First-principles data

Crystal, Symmetry, Theory, Result
RhAgCaH6, F-43m, r2SCAN meta-GGA, static εr 11
NaAgYInI6, R3, MN15, calculated electronic band gap 4.7 eV
RuV3, Immm, DFT (PBEsol), density of states within about 0.2 eV of the Fermi energy 0.647 states/eV per atom; Fermi velocity averaged over the Fermi surface 4.440 10⁵ m/s
GaCdSbTe, R3m, r2SCAN meta-GGA, E_form -0.4 eV atom⁻¹